{"formula": "Mo₂W₂Nb₃", "sg": "R3̄m", "xc": "DFT-HSE06", "V/N [Å³ per atom]": 16}